First-principles data

Na2Nb3O6 (space group P63/mcm) by SCAN => net magnetic moment μ 0.0 μB per atom
NiPt₄Ru (space group P3m1, #156) by r2SCAN (remark: the magnetic order is undecided) => net magnetic moment μ 0.0 μB per atom
Ba2AgReO6 (space group I4/m) by r2SCAN => net magnetic moment μ 0.0 μB per atom
boron monoselenide (BSe) (space group P6₃/mmc, #194) by vdW-DF-cx => net magnetic moment μ 0.0 μB per atom
Ga₄Ir₅O₂₀Ti (space group Cmmm, #65) by r2SCAN => net magnetic moment μ 0.0 μB per atom
C₅Hf₂Ta₄ (space group C2, #5) by r2SCAN => net magnetic moment μ 0.0 μB per atom
InNi₂Sc₂ (space group P4/mbm, #127) by r2SCAN => net magnetic moment μ 0.0 μB per atom
Ba2PdGeSi2 (space group Pmm2) by r2SCAN+rVV10 => net magnetic moment μ 0.0 μB per atom
Au₄Co₁₀Hg₄Nb₁₁Sn₁₁ (space group Amm2, #38) by r2SCAN+rVV10 => net magnetic moment μ 0.0 μB per atom
Li₃Mo₈O₃₂Pr₄Sc (space group C2, #5) by r2SCANh (remark: 4f moments left out; the magnetic order is undecided) => net magnetic moment μ 0.0 μB per atom
PdPr₂Sn₆ (space group Cmmm, #65) by r2SCAN (remark: 4f moments left out) => net magnetic moment μ 0.0 μB per atom
NaSc4N3 (space group R-3m) by r2SCAN (remark: the magnetic order is undecided) => net magnetic moment μ 0.0 μB per atom
Hf12TlPbGe4C6 (space group P-6) by r2SCAN => net magnetic moment μ 0.0 μB per atom
SSeSn (space group R3m, #160) by HSE06+D3 => net magnetic moment μ 0.0 μB per atom
Br₄P₂SiZn₃ (space group P4̄m2, #115) by r2SCAN+rVV10 => net magnetic moment μ 0.0 μB per atom
Zn3SbTe2 (space group Cmc21) by r2SCAN => net magnetic moment μ 0.0 μB per atom
Mg₁₅O₄₈Ti₁₆Zr (space group R3, #146) by r2SCAN (remark: the magnetic order is undecided) => net magnetic moment μ 0.0 μB per atom
BaPd₅Si (space group P4/mmm, #123) by r2SCAN => net magnetic moment μ 0.0 μB per atom
Ge12Si12O47Se (space group P1) by r2SCAN => net magnetic moment μ 0.0 μB per atom
Al₃GaLu₂O₁₂Sc₂ (space group P1̄, #2) by HSE06 => net magnetic moment μ 0.0 μB per atom
Cl₃₂Cs₁₅I₁₆NaPd₈ (space group Imm2, #44) by HSEsol => net magnetic moment μ 0.0 μB per atom
SbF3 (space group Ama2) by HSE06+D3 => net magnetic moment μ 0.0 μB per atom
AlB₃C₃N₂ (space group Aem2, #39) by r2SCAN => net magnetic moment μ 0.0 μB per atom
Al₅As₅Ba₂ (space group P3m1, #156) by r2SCAN => net magnetic moment μ 0.0 μB per atom